First-principles data

An O atom (bonded to 1 In, 2 Ga and 1 Zn; to 1 In and 2 Ga without the defect; 3.13 Å from the defect) at interstitial H (charge +1; as a hydroxyl; nearest metals Ga at 2.2 Å, Zn at 2.3 Å, Zn at 2.4 Å, In at 3.1 Å and Ga at 3.1 Å) in low-density a-InGaZnO₄ (ρ = 4.75 g/cm³) was studied in r²SCAN (remark: such values missed their lab check; a learned potential made the glass; includes a lasting rearrangement of the glass), where its quadrupole coupling C_Q of ¹⁷O equals -3.44 MHz and its field-gradient asymmetry η equals 0.68.